Calculated properties

Formula & Space group & Functional & Calculated band gap [eV] \\
\hline
Ga3PSb2 & Imm2 & HSEsol & 0.8 \\